Calculated properties

We ran r2SCAN+rVV10 on a surface O atom (bonded to 3 Al; accepting an H bond from O; 2.9 Å below the adsorbate-free surface's top heavy atom) beside intact adsorbed SiH2 on a-Al2O3 with OH coverage of 7.2 nm⁻² (coverage 0.90 per nm²) (remark: one small patch, and a learned potential made the glass; the surface is metastable, as it has a lower form; at best metastable, as a reacted form is lower; a bond of the surface opens) and found that its smallest bond length d(O–Al) is 1.78 Å, its length of the longest oxygen–aluminum bond is 1.90 Å and its acceptor···H separation in the H bond accepted from O–H is 1.71 Å.